First-principles data

With r2SCAN meta-GGA, we obtain for Ti3CAsN (No. 164) a field gradient Vzz (C) of 0.36 ×10²¹ V/m², a field gradient's asymmetry (C) of 0.00, a field gradient Vzz (As) of -9.71 ×10²¹ V/m², a field gradient's asymmetry (As) of 0.00, a quadrupole coupling size (As) of 73.0 MHz and a highest NQR line (As) of 36.5 MHz.
With r²SCAN+U, we obtain for Ni3Mo2O8(SeO3) (No. 2) a net magnetic moment of 0.35 μB per atom.
With r2SCAN meta-GGA, we obtain for Pd8AuGa2 (No. 12) a states at the Fermi level of 0.46 per eV per atom.
Calculations on Sc5Mg4Zr (No. 123) with r2SCAN meta-GGA yield a nearest neighbours (Sc–Mg) of 3.11 Å and a nearest neighbours (Sc–Zr) of 3.18 Å.